First-principles data

Formula & Symmetry & Theory & Remark & Formation energy from the elements [eV atom⁻¹] & measured \\
\hline
calcium lanthanum niobium oxide Ca$_{2}$LaNbO$_{6}$ & R$\bar{3}$ & DFT (PBEsol) & - & -3.09 & - \\
ordered InP$_{0.25}$Sb$_{0.75}$ & P3m1 & DFT (PBEsol) & - & -0.06 & - \\
Ga3AlP4 & P3m1 & optB86b-vdW & - & -0.46 & - \\
SnBeGe$_{2}$P$_{4}$ & I$\bar{4}$ & MACE-MPA-0 (machine-learned potential) & - & -0.08 & - \\
sodium telluride NaTe & P6$_{3}$/mmc & PBEsol+D3 & doubtful: it includes the strain energy of another functional's geometry & -0.66 & NaTe (phase not stated): formation enthalpy -41.4 kcal/mol, or -0.898 eV/atom (298 K) \\
Ca$_{2}$LiNTe & P4/mmm & PBEsol+D3 & - & -1.35 & - \\
intermetallic PdCuAl$_{2}$ & Fm$\bar{3}$m & HSE06 hybrid DFT & doubtful: it includes the strain energy of another functional's geometry & -0.65 & - \\
magnesium chromium bromide MgCrBr$_{6}$ & R$\bar{3}$ & r2SCAN meta-GGA & - & -1.16 & - \\
Ag2CdSnS2Se2 & Fmm2 & SevenNet-l3i5 (machine-learned potential) & - & -0.35 & - \\
scandium indium aluminum nitride Sc$_{2}$InAlN$_{4}$ & Pm & DFT-LDA & doubtful: it includes the strain energy of another functional's geometry & -1.42 & - \\
palladium tin selenide PdSnSe$_{2}$ & R$\bar{3}$m & HSE06 hybrid DFT & - & -0.32 & - \\
LaAcCs$_{2}$Se$_{3}$S & Pm & PET-MAD-S 1.6 (machine-learned potential) & - & -2.12 & - \\
magnesium silver gallium telluride Mg$_{2}$AgGaTe$_{4}$ & I$\bar{4}$2m & DFT (PBEsol) & - & -0.51 & - \\
Ag$_{2}$Pb$_{2}$SeTeF$_{2}$ & P4mm & HSE06 hybrid DFT & - & -1.07 & - \\
sodium rhodium oxide NaRhO$_{2}$ & R3m & mBEEF & - & -1.40 & - \\
LiH$_{2}$N & P$\bar{4}$2$_{1}$m & PET-MAD-S 1.6 (machine-learned potential) & doubtful: it includes the strain energy of another functional's geometry & -0.53 & LiH2N (I-4): formation enthalpy -179.5 kJ/mol (single crystal, 298 K) \\